Calculated properties

formula, symmetry, method, compression modulus [GPa]
MgGeN₂, P3m1, GGA-PBE, 129